{"formula": "Na2Se2", "sg": "P63/mmc", "case": "(0001) surface, ending in half a plane of Na over Se, from the bulk band edges", "xc": "r²SCAN+rVV10", "valence band maximum below the vacuum level [eV]": 3.6}
{"formula": "layered LiRhO2(10-17) surface", "case": "top layer half a layer of Li, then O, from the bulk band edges", "xc": "HSE06 hybrid DFT", "valence band maximum below the vacuum level [eV]": 5.0}
{"formula": "Mn(SO4)2(110) surface", "sg": "C2/m", "case": "top layer O, then O and S, from the bulk band edges", "xc": "HSE06 hybrid DFT", "valence band maximum below the vacuum level [eV]": 10.1}
{"formula": "ordered Ga0.25Al0.75N(100) surface", "sg": "Pmn2_1", "case": "top layer Al2N2, then GaAlN2, from the bulk band edges", "xc": "HSE06 hybrid DFT", "valence band maximum below the vacuum level [eV]": 6.7}
{"formula": "GaAl7N8", "sg": "Cm", "case": "(001) surface, ending in Al2N2 over Al2N2 and Al2N2, from the bulk band edges", "xc": "r2SCAN meta-GGA", "valence band maximum below the vacuum level [eV]": 6.2}
{"formula": "SrB2S4", "sg": "P21/c", "case": "(120) surface, ending in 2 S over SrS, from the bulk band edges", "xc": "r2SCAN meta-GGA", "valence band maximum below the vacuum level [eV]": 5.6}
{"formula": "AsS2(010) surface", "sg": "P-1", "case": "top layer S, then S and As, from the bulk band edges", "xc": "HSE06 hybrid DFT", "valence band maximum below the vacuum level [eV]": 6.1}
{"formula": "NiAs-type BaO(10-10) surface", "case": "top layer Ba, then 2 O, from the bulk band edges", "experiment": "BaO (Fm-3m): ionisation energy = 5 eV (photoemission threshold)", "xc": "r2SCAN meta-GGA", "valence band maximum below the vacuum level [eV]": 1.8}
{"formula": "ordered CdTe0.875Se0.125(110) surface", "sg": "F-43m", "case": "top layer Cd4Te4, then Cd4Te3Se, from the bulk band edges", "xc": "r²SCAN+rVV10", "valence band maximum below the vacuum level [eV]": 5.6}
{"formula": "stannite Cu2CdSnS4", "sg": "I-42m", "case": "(001) surface, ending in half a plane of Cu over 2 S, from the bulk band edges", "xc": "HSE06 hybrid DFT", "valence band maximum below the vacuum level [eV]": 5.5}
{"formula": "InGaO3(01-12) surface", "sg": "R-3", "case": "top layer O, then O and In, from the bulk band edges", "xc": "HSE06 hybrid DFT", "valence band maximum below the vacuum level [eV]": 7.4}
{"formula": "BaS3(001) surface", "sg": "P2_12_12", "case": "top layer S, then S and BaS, from the bulk band edges", "xc": "HSE06 hybrid DFT", "valence band maximum below the vacuum level [eV]": 6.2}